First-principles data

r²SCANh run on PbSnSe2 (Pmn21) finished: total magnetic moment per atom = 0.0 μB per atom
DFT-r2SCAN run on tetragonal AcIr2Ge2 (I4/mmm) finished: total magnetic moment per atom = 0.0 μB per atom